{"compound": "DyRhBi", "space_group": "F-43m", "method": "PBEsol, quasi-harmonic to first order", "mean linear thermal expansion at 300 K by PBEsol [10⁻⁶/K]": 10.8, "mean linear thermal expansion from 300 to 1000 K by PBEsol [10⁻⁶/K]": 11.0, "mean Grüneisen parameter at 300 K by PBEsol": 1.82, "thermal pressure coefficient at 300 K by PBEsol [MPa/K]": 3.21}